| compound | symmetry | functional | net magnetic moment [μB/atom] |
|---|---|---|---|
| Li3Ta5V3Fe3Co5Si8 | R3m, no. 160 | r²SCAN | 0.00 |
| YCu2ScTe2Se2 | P21/m, no. 11 | HSE | 0.00 |
| Sc2BiSe | R-3m | r²SCAN | 0.00 |
| CsMgBeClF4 | F-43m, no. 216 | HSE | 0.00 |
| V2CH2 | P-3m1 | r²SCAN | 0.00 |
| CuBS2 | Pmc21 | r²SCAN | 0.00 |
| Li2Sc2W3TeO16 | P2, no. 3 | r²SCAN | 0.00 |
| AlB2-type vanadium diboride | - | revTPSS | 0.00 |
| Li2Zr3N4 | P3m1, no. 156 | GGA-PBEsol | 0.00 |
| ordered Cs1.875Na0.125PdI2Cl4 | Cm, no. 8 | HSEsol | 0.00 |
| Ta20Si13 | C2/c | r²SCAN | 0.00 |
| LiTaIrGa | F-43m, no. 216 | r²SCAN+rVV10 | 0.00 |